P4/mmm NbIr(100) on P-4m2 Ga2AsP(100) [zincblende (110)] | r2SCAN+rVV10 with HSE06 band edges (remark: this method failed a lab check: a barrier's change between two metals on one substrate) | electron barrier 1.02 eV | hole barrier 0.74 eV
monolayer WTeSe stacked on monolayer ZrSe₂ | r2SCAN+rVV10 with HSE06 band edges (remark: this method failed a lab check: barrier for holes) | hole barrier from the lower sheet into the upper -0.528 eV
Ti(0001)/SnS monolayer contact | r2SCAN+rVV10 with HSE06 band edges (remark: the sheet didn't stay whole; this method failed a lab check: a barrier's change between two contacts, against spectra) | electron barrier 1.034 eV | hole barrier 1.104 eV
AuAl₂(111)/SnS monolayer contact | r2SCAN+rVV10 with HSE06 band edges (remark: the sheet didn't stay whole; this method failed a lab check: a barrier's change between two contacts, against spectra) | electron barrier 0.841 eV | hole barrier 1.297 eV
SrSe(100)/HfS₂(0001) junction | r2SCAN+rVV10 | work of separation 0.33 J/m² | shortest distance across 3.45 Å | interface dipole -0.52 eV
interstitial H at the β-Si₃N₄/Si(111) interface, 1.95×10¹⁴ cm⁻² | r2SCAN (remark: energies inside the insulator are largely the cost of charging the slab; an idealized interface; this method failed its lab check) | energy relative to the main interface site (as an interstitial, in the interior of Si) 1.75 eV | energy relative to the main interface site (as an interstitial, in the interface) 0.00 eV | energy relative to the main interface site (as an interstitial, in the interior of β-Si3N4) 2.44 eV
Ti2Ga3 on 3C-SiC(001) | r2SCAN | interface energy 1.62 J/m²
Bi₂S₃(100) on top of PoO₂(110) | r2SCAN+rVV10 with HSE06 band edges | valence offset (film less substrate) 0.68 eV
BaHfN₂(001)/Mg₂Sn(111) junction | r2SCAN+rVV10 | work of separation 1.07 J/m² | shortest distance across 2.01 Å | interface dipole -2.66 eV
a-HfSiO₄ covered by Co₃Hf | r2SCAN with HSE06 band edges (remark: a learned potential made the glass; doubtful) | hole barrier 4.616 eV
ZrN(100)/CaSc₂O₄(001) junction | r2SCAN+rVV10 (remark: this method failed a lab check: work of separation) | work of separation 1.69 J/m²
a-Y₀.₈Si₀.₂O₁.₆/GaN interface | r2SCAN with hybrid band edges (remark: a learned potential made the glass; this method failed a lab check: barrier for electrons) | electron barrier 2.175 eV